DFT results

Cu2 Mg1 S2 Se2 Si1 (space group Pmn21); HSE; magnetic moment: 0.00 Bohr magnetons per atom
La4 O9 Sr3 (space group Cc); HSE; magnetic moment: 0.00 Bohr magnetons per atom
Be2 F8 K2 Pb1 (space group R-3m); r2SCAN+rVV10; magnetic moment: 0.00 Bohr magnetons per atom
C18 Hf36 Si17 Sn1 (space group P-6m2); GGA-PBEsol; magnetic moment: 0.00 Bohr magnetons per atom